DFT-r2SCAN run on CuP3O8 [#12] finished: shortest P–O distance = 1.48 Å, shortest Cu–O distance = 1.83 Å
r2SCAN+U run on SrNpTiO6 [P-31c] finished: shortest Ti–O distance = 1.97 Å, shortest Np–O distance = 2.06 Å, shortest Sr–O distance = 2.55 Å
DFT-r2SCAN run on La6PdSn2 [P-62m] finished: shortest La–Pd distance = 3.07 Å, shortest La–Sn distance = 3.37 Å
DFT-r2SCAN run on PbTcO4 [P21/c] finished: shortest Tc–O distance = 1.76 Å, shortest Pb–O distance = 2.41 Å